Calculated properties

| compound | system | theory | remark | result |
|---|---|---|---|---|
| single Cl-for-O substitution in an amorphous oxide with cation composition In:Ga:Zn = 5:1:6 | site average, EF at the conduction-band edge, referenced to ½Cl2 and ½O2 | HSE06 (relaxed in HSE06) | a learned potential made the glass; not checked against measurements; some sites trap no further electrons | formation energy (charge +1) 1.38 eV |
| oxygen interstitial defect in amorphous In-Ga-Zn oxide of metal composition In:Ga:Zn = 3:1:1 | site hosting a peroxo group at defect charge 0, one O neighboring Ga at 2.08 Å and In at 2.11 Å, its partner three In at 2.18, 2.24 and 2.43 Å, Fermi level at the bottom of the conduction band, with respect to 1/2 O2 | HISS | a learned potential made the glass; not checked against measurements, and a related check on crystals missed; one site in one model | formation energy (charge 0) 1.12 eV; formation energy (charge -2) -1.79 eV |
| Ti(CH3)2 on the Al-terminated (110) surface of Al3Ti | - | r2SCAN+rVV10//rev-vdW-DF2 | the same calculation in rev-vdW-DF2 missed its lab check | formation energy (against Ti(s), CH4(g) and H2(g)) 0.44 eV |
| Ru(hfac)2(CO) adsorbed on Ru(0001) | hfac: hexafluoroacetylacetonate | rev-vdW-DF2 | this method missed its lab check | formation energy (against Ru(s), CH4(g), H2O(g), HF(g) and H2(g)) 17.39 eV |
| Sc(CH3NC(CH3)NCH2) adsorbed on Sc/Si-terminated ScSi(010) (axes c < a < b) | - | optB88-vdW//rev-vdW-DF2 | the same calculation in rev-vdW-DF2 missed its lab check | formation energy (against Sc(s), CH4(g), NH3(g) and H2(g)) 2.62 eV |
| SiH3SiH/C49-TiSi2(021) (Si-terminated, a < c < b) | - | rev-vdW-DF2 | this method missed its lab check | formation energy (against SiH4(g) and H2(g)) -0.99 eV |
| amorphous indium zinc oxide (In:Zn = 1:5 in atomic ratio) with interstitial chlorine | at a site where it rests at charge -1 as a chloride ion, with Cl bonded to Zn at 2.45 Å, Zn at 2.46 Å, Zn at 2.51 Å, In at 2.73 Å, Fermi level at the conduction band minimum, against ½Cl2 | HSE06 (relaxed in HSE06) | a learned potential made the glass; not checked against measurements; one site in one model | formation energy (charge -1) -0.53 eV |
| PO adsorbed on the Rh (111) facet | - | r2SCAN+rVV10//rev-vdW-DF2 | the same calculation in rev-vdW-DF2 missed its lab check; the slab's lower magnetic state isn't used | formation energy (against H2O(g), PH3(g) and H2(g)) -2.43 eV |
| single N-for-O substitution in an amorphous oxide with cation composition In:Ga:Zn = 2:1:1 | O site with Ga–O = 1.87 Å and In–O = 2.10, 2.25 Å before defect formation, EF = E_CBM, chemical potentials from ½N2 and ½O2 | r2SCAN meta-GGA | a learned potential made the glass; not checked against measurements, and a related check on crystals missed; one site in one model | formation energy (charge +1) 4.96 eV; formation energy (charge -1) 4.03 eV |
| CH2C adsorbed on the Mo (110) facet | - | r2SCAN+rVV10//rev-vdW-DF2 | the same calculation in rev-vdW-DF2 missed its lab check; some starts fell apart, so it may be short-lived | formation energy (against CH4(g) and H2(g)) 1.41 eV |
| interstitial fluorine in amorphous InGaZnO4 | at a site where it rests at charge -1 as a fluoride ion, with F bonded to Zn at 2.08 Å, In at 2.20 Å, Zn at 2.39 Å, Zn at 2.50 Å, Fermi level at the conduction band minimum, against ½F2 | HISS | a learned potential made the glass; not checked against measurements; one site in one model | formation energy (charge -1) -3.78 eV |
| SiC on the Si-terminated (111) surface of NiSi2 | - | rev-vdW-DF2 | this method missed its lab check | formation energy (against CH4(g), SiH4(g) and H2(g)) 2.84 eV |
| Ir(cyclo[CH2CHCHCHCHCH])(MeCp) adsorbed on Ir(111) | - | rev-vdW-DF2 | this method missed its lab check | formation energy (against Ir(s), CH4(g) and H2(g)) 10.07 eV |
| Mo(NH3)/β-Mo2N(001) (mixed Mo/N termination) | - | r2SCAN+rVV10//rev-vdW-DF2 | the same calculation in rev-vdW-DF2 missed its lab check | formation energy (against Mo(s) and NH3(g)) 0.70 eV |
| single N-for-O substitution in an amorphous oxide with cation composition In:Ga:Zn = 10:1:1 | O site, bond lengths before defect formation: 1.83 Å to Ga, 1.94 Å to Zn, 2.13 Å to In, εF at CBM, vs. ½N2 and ½O2 | HSE06 hybrid DFT | a learned potential made the glass; not checked against measurements, and a related check on crystals missed; one site in one model; may include the glass's own relaxation | formation energy (charge +1) 5.11 eV; formation energy (charge -1) 4.79 eV |
| RhHF5 adsorbed on RhAl(110) exposing both Al and Rh atoms | - | optB88-vdW//rev-vdW-DF2 | the same calculation in rev-vdW-DF2 missed its lab check; the surface itself rearranges; some starts fell apart, so it may be short-lived | formation energy (against Rh(s), HF(g) and H2(g)) -0.04 eV |
| interstitial F in amorphous In-Zn oxide (In:Zn = 1:3) | at a site where it rests at charge -1 as a fluoride ion, with F bonded to Zn at 2.04 Å, Zn at 2.11 Å, In at 2.56 Å, Fermi level at the conduction band minimum, against ½F2 | DD-PBE0 | a learned potential made the glass; not checked against measurements; one site in one model | formation energy (charge -1) -3.44 eV |
| CH3C adsorbed on Al3Sc(111) exposing both Al and Sc atoms | - | rev-vdW-DF2 | this method missed its lab check | formation energy (against CH4(g) and H2(g)) 1.98 eV |
| interstitial O in amorphous In-Zn oxide (In:Zn = 1:1) | at a site where it rests at charge 0 as a peroxide ion, with O bonded to Zn at 2.04 Å, In at 2.19 Å, In at 2.21 Å, and O bonded to Zn at 2.16 Å, In at 2.23 Å, Fermi level at the conduction band minimum, against ½O2 | HISS | a learned potential made the glass; not checked against measurements, and a related check on crystals missed; a single hole may be bound too weakly; one site in one model | formation energy (charge -1) -0.12 eV |
| CH2CHCH2 adsorbed on CoAl(110) exposing both Al and Co atoms | - | optB88-vdW//rev-vdW-DF2 | the same calculation in rev-vdW-DF2 missed its lab check | formation energy (against CH4(g) and H2(g)) 2.03 eV |
| interstitial Cl in amorphous In-Ga-Zn oxide (In:Ga:Zn = 1:3:6) | at a site where it rests at charge -1 as a chloride ion, with Cl bonded to Zn at 2.41 Å, Zn at 2.41 Å, Zn at 2.48 Å, Fermi level at the conduction band minimum, against ½Cl2 | HSE06 (relaxed in HSE06) | a learned potential made the glass; not checked against measurements; one site in one model; includes a lasting rearrangement of the glass | formation energy (charge -1) -1.31 eV |
| Zr(N(CH3)2)2 adsorbed on Si-terminated ZrSi2(021) (axes c < a < b) | - | optB88-vdW//rev-vdW-DF2 | the same calculation in rev-vdW-DF2 missed its lab check | formation energy (against Zr(s), CH4(g), NH3(g) and H2(g)) 0.75 eV |
| CH3CH(CH3)N adsorbed on NiAl(110) exposing both Al and Ni atoms | - | optB88-vdW//rev-vdW-DF2 | the same calculation in rev-vdW-DF2 missed its lab check | formation energy (against CH4(g), NH3(g) and H2(g)) 1.32 eV |
| interstitial H near the interface of Si3N4 on the polar faces of Al0.25Ga0.75N | 5.0 Å into the amorphous Si3N4 from interface 1, the metal face, (0001), of Al0.25Ga0.75N against Si3N4, bonded to 1 N at charge +1, bonded to 1 Si at charge -1, Fermi level at the VBM of Al0.25Ga0.75N, against H2 molecules | HSE06 hybrid DFT | one site in one model; its depth differs with its charge; not checked against measurements | formation energy (charge +1) -2.83 eV |
| an O vacancy near the interface of HfO2/SiO2 on Si(001) | 1.6 Å into the amorphous HfO2 from interface 2, the first interface of SiO2 with HfO2, at a site bonded to 3 Hf, Fermi level at the VBM of Si, against O2 molecules | HISS | one site in one model; the defect moves or rebonds away from this site; a lower structure may be missing; not checked against measurements | formation energy (charge +2) 2.43 eV |
| chlorine interstitial defect in amorphous In-Ga-Zn oxide of metal composition In:Ga:Zn = 4:1:1 | at a site where it rests at charge -1 as a chloride ion, with Cl bonded to Zn at 2.43 Å, In at 2.49 Å, In at 2.70 Å, In at 2.97 Å, Fermi level at the conduction band minimum, against ½Cl2 | HSE06 hybrid DFT | a learned potential made the glass; not checked against measurements; one site in one model | formation energy (charge -1) 0.04 eV |
| single F-for-O substitution in an amorphous oxide with cation composition In:Ga:Zn = 4:2:3 | O site coordinated by one Ga (1.88 Å), two Zn (2.05, 2.06 Å) and one In (2.41 Å) in the pristine host, Fermi level at CBM, relative to ½F2 and ½O2 | HISS | a learned potential made the glass; not checked against measurements; one site in one model | formation energy (charge +1) -0.05 eV; formation energy (charge -1) 0.53 eV |
| Ta(N(CH3)2)N adsorbed on N-terminated ε-TaN(10-11) | - | RPBE//rev-vdW-DF2 | the same calculation in rev-vdW-DF2 missed its lab check | formation energy (against Ta(s), CH4(g), NH3(g) and H2(g)) 0.76 eV |
| fluorine substituting for oxygen in amorphous indium zinc oxide with In:Zn = 1:2 | O site with initial bond lengths O–Zn 1.92, 1.99, 2.08 Å and O–In 2.10 Å, Fermi level at the CBM, chemical potentials from ½F2 and ½O2 | HSE06 hybrid DFT | a learned potential made the glass; not checked against measurements; one site in one model; a lower form of another sort isn't counted | formation energy (charge +1) -0.96 eV |
| fluorine substituting for oxygen in amorphous gallium zinc oxide with Ga:Zn = 2:1 | O site originally coordinated by three Ga at 1.84, 1.86 and 1.89 Å, Fermi level at the CBM, relative to ½F2 and ½O2 | HISS | a learned potential made the glass; not checked against measurements; one site in one model | formation energy (charge +1) 1.08 eV |
| CHCHCCH/θ-CuAl2(001) (Al-terminated) | - | RPBE//rev-vdW-DF2 | the same calculation in rev-vdW-DF2 missed its lab check | formation energy (against CH4(g) and H2(g)) 5.80 eV |
| SiBrI2 adsorbed on Si-terminated NbSi2(10-12) | - | rev-vdW-DF2 | this method missed its lab check | formation energy (against HBr(g), SiH4(g), HI(g) and H2(g)) -3.59 eV |